Simulation summary

Within rev-vdW-DF2, NH3 adsorbed on Ir(211) is found to have a d(N_ads–Ir_surf), shortest of 2.14 Å and a maximum N-H bond length within the adsorbate of 1.03 Å.